DFT results

LDA run on ordered GaSb0.75P0.25 (P-43m), -4.5% axial strain in the [111] direction finished: V/N = 25.2 A^3/atom
r²SCAN run on Cd2Sn2BiAs3 (C2) finished: V/N = 30.5 A^3/atom